DFT results

Task: estimate the HSE06 result for substitutional yttrium on the molybdenum site in MoP (space group P3m1) (substituted fraction x = 1/18) (remark: doubtful: it includes the strain energy of another functional's geometry).
Answer: ΔE_sub 0.64 eV

Q: What does PET-MAD-S 1.6 (machine-learned potential) give for Si substituting for Ga in LaPt4CuGa2 (space group R-3m) (1 in 8)?
A: The ΔE_sub is -0.09 eV.

Task: estimate the LDA result for substitutional arsenic on the germanium site (site 1 of 8) in SnGe8Si3 (space group P3m1) (substituted fraction x = 1/32) (remark: doubtful: it includes the strain energy of another functional's geometry).
Answer: ΔE_sub 0.41 eV

Task: estimate the vdW-DF result for Nb substituting for Si in La2SiO5 (space group P21/c) (1 in 4) (remark: doubtful: it includes the strain energy of another functional's geometry).
Answer: ΔE_sub 1.74 eV

Task: estimate the PBEsol result for substitutional tungsten on the tin site in IrSn (space group P-3m1) (substituted fraction x = 1/18).
Answer: ΔE_sub 1.14 eV

Task: estimate the LDA result for Sc substituting for Pu in PuRu2Si2 (space group I4/mmm) (1 in 5) (remark: doubtful: it includes the strain energy of another functional's geometry).
Answer: ΔE_sub -0.45 eV

Q: What does r²SCAN+rVV10 give for Au substituting for Ir in IrAg2CuAl4 (space group P3m1) (1 in 4)?
A: The ΔE_sub is 0.96 eV.

Task: estimate the r²SCAN result for substitutional arsenic on the oxygen site in Fe3O4 (space group I4_1/amd) (substituted fraction x = 1/16).
Answer: ΔE_sub 5.12 eV

Task: estimate the HSE06 result for substitutional hydrogen on the oxygen site in reidite (ZrSiO4) (space group I4_1/a) (substituted fraction x = 1/16).
Answer: ΔE_sub 6.10 eV

Task: estimate the r²SCAN result for substitutional silicon on the gallium site (site 3 of 3) in ScCu4Ga3O8 (space group P2/m) (substituted fraction x = 1/6).
Answer: ΔE_sub 0.40 eV

Task: estimate the r²SCAN+SOC result for substitutional lutetium on the barium site in Ba2Nb5O9 (space group P4/mmm) (substituted fraction x = 1/4).
Answer: ΔE_sub 2.32 eV

Task: estimate the GAM result for substitutional oxygen on the nitrogen site (next to 6 Zr) in HfZr3N4 (space group P4/mmm) (substituted fraction x = 1/16) (remark: doubtful: it includes the strain energy of another functional's geometry).
Answer: ΔE_sub -1.65 eV

Task: estimate the PBEsol result for Y substituting for Ti in Ti3Se4 (space group P63/m) (1 in 12).
Answer: ΔE_sub -0.33 eV

Task: estimate the SOGGA result for substitutional gallium on the boron site (site 2 of 3) in AlB5N6 (space group C2) (substituted fraction x = 1/20) (remark: doubtful: it includes the strain energy of another functional's geometry).
Answer: ΔE_sub 2.49 eV

Q: What does r²SCAN give for N substituting for O (4-fold site) in KSbP2O8 (space group R-3) (1 in 32)?
A: The ΔE_sub is 5.88 eV.

Task: estimate the MACE-MPA-0 (machine-learned potential) result for substitutional germanium on the antimony site (11-fold site) in Li2Sb (space group P-62c) (substituted fraction x = 1/12).
Answer: ΔE_sub 0.96 eV

Task: estimate the r²SCAN+rVV10 result for substitutional phosphorus on the silicon site (site 2 of 3) in GeSi7 (space group I-42m) (substituted fraction x = 1/28) (remark: doubtful: it includes the strain energy of another functional's geometry).
Answer: ΔE_sub 0.25 eV

Q: What does r²SCAN+SOC give for substitutional palladium on the ruthenium site in LaRuSi2 (space group P2_1/m) (substituted fraction x = 1/8) (remark: doubtful: it includes the strain energy of another functional's geometry)?
A: The ΔE_sub is 0.02 eV.

Q: What does r²SCAN+SOC give for Sr substituting for Ba in Ba2IrGaN (space group P4/mmm) (1 in 12)?
A: The ΔE_sub is 0.01 eV.

Task: estimate the PBEsol+D3(BJ) result for substitutional aluminum on the tin site (site 1 of 4) in Sn2SSe3 (space group P3m1) (substituted fraction x = 1/12) (remark: doubtful: it includes the strain energy of another functional's geometry).
Answer: ΔE_sub -0.77 eV

Task: estimate the r²SCAN+D3(BJ) result for substitutional scandium on the silver site in tetragonal AgInSe2 (substituted fraction x = 1/10).
Answer: ΔE_sub -1.22 eV

Task: estimate the r²SCAN+SOC result for substitutional titanium on the tantalum site in TaPt2Ni (space group Pmmn) (substituted fraction x = 1/8) (remark: doubtful: it includes the strain energy of another functional's geometry).
Answer: ΔE_sub -0.41 eV

Q: What does SCAN+rVV10 give for substitutional mercury on the aluminum site in antiperovskite Y3AlC (substituted fraction x = 1/8) (remark: doubtful: it includes the strain energy of another functional's geometry)?
A: The ΔE_sub is -0.31 eV.

Task: estimate the r²SCAN+SOC result for substitutional niobium on the vanadium site in V3Ni (space group Pm-3n) (substituted fraction x = 1/24) (remark: doubtful: it includes the strain energy of another functional's geometry).
Answer: ΔE_sub 0.40 eV

Task: estimate the r²SCAN+SOC result for substitutional magnesium on the cadmium site (site 5 of 5) in Cd5Zn2Se3Te4 (space group P1) (substituted fraction x = 1/10) (remark: doubtful: it includes the strain energy of another functional's geometry).
Answer: ΔE_sub -1.18 eV

Task: estimate the BEEF-vdW result for substitutional indium on the tin site in TiSnTe4 (space group I-4) (substituted fraction x = 1/5) (remark: doubtful: it includes the strain energy of another functional's geometry).
Answer: ΔE_sub 0.10 eV

Task: estimate the HSE06 result for substitutional antimony on the silicon site in Ir2Si (space group Pnma) (substituted fraction x = 1/8).
Answer: ΔE_sub 2.66 eV

Task: estimate the PBEsol result for Sc substituting for Hf in HfAg3S4 (space group P-43m) (1 in 4).
Answer: ΔE_sub 1.03 eV

Task: estimate the r²SCAN result for substitutional barium on the potassium site (site 1 of 2) in K2ScTlCl6 (space group R3) (substituted fraction x = 1/8).
Answer: ΔE_sub -0.38 eV

Q: What does PBEsol give for substitutional germanium on the indium site in TaRu2In (space group P4/mmm) (substituted fraction x = 1/8) (remark: doubtful)?
A: The ΔE_sub is 0.35 eV.

Q: What does HSE06 give for substitutional bromine on the oxygen site in cubic Sc2O3 (space group Ia-3) (substituted fraction x = 1/24)?
A: The ΔE_sub is 6.78 eV.

Q: What does PET-OMAD-S (machine-learned potential) give for Ag substituting for Pd (site 1 of 3) in Ca2Pd4ZnGe3 (space group P-4m2) (1 in 16)?
A: The ΔE_sub is 1.10 eV.